| compound | symmetry | theory | remark | K/G | longitudinal acoustic velocity [km s⁻¹] | shear-wave speed cs [km s⁻¹] | mean sound velocity vm [km s⁻¹] | Debye temperature [K] | minimum lattice thermal conductivity [W/m·K] |
|---|---|---|---|---|---|---|---|---|---|
| La₂IrPtZn | P4/nmm, No. 129 | r2SCAN | metallic, and in good metals electrons carry most of the heat | 3.07 | 3.28 | 1.56 | 1.76 | 182 | 0.43 |
| ZrCo₂Ge₂ | I4/mmm, No. 139 | r2SCAN | metallic, and in good metals electrons carry most of the heat | 2.05 | 5.67 | 3.08 | 3.44 | 419 | 1.1 |
| Tm₂MgGe₂ | P4/mbm, No. 127 | r2SCAN | metallic, and in good metals electrons carry most of the heat | 1.27 | 4.63 | 2.87 | 3.17 | 340 | 0.75 |
| V₄Rh₅Pt₄ | I4/m, No. 87 | r2SCAN | metallic, and in good metals electrons carry most of the heat | 2.19 | 5.45 | 2.90 | 3.24 | 401 | 1.1 |
| MnCu2Au2 | C2/m | r2SCAN | metallic, and in good metals electrons carry most of the heat | 3.48 | 3.88 | 1.77 | 1.99 | 243 | 0.69 |
| hexagonal NdPO₄ | - | r2SCAN | - | 1.94 | 6.47 | 3.58 | 3.99 | 475 | 1.2 |
| ScRuIrSi | F4̄3m, No. 216 | r2SCAN | - | 1.96 | 6.01 | 3.31 | 3.69 | 454 | 1.2 |
| Ru₃ZnSi₂ | P4/mmm, No. 123 | r2SCAN | metallic, and in good metals electrons carry most of the heat | 2.17 | 6.48 | 3.46 | 3.86 | 493 | 1.4 |